Crystal, System, Method, Remark, "Local moment on the Pt atom (charge +1, in its PAW sphere) [μB]", "Local moment on the Pt atom (charge 0, in its PAW sphere) [μB]", "Local moment on the Pt atom (charge -1, in its PAW sphere) [μB]"
paratellurite (O₂Te), Pt-for-Te substitution, r2SCAN, the spin is unsure; this charge state isn't settled, 0.43, 0.82, 0.51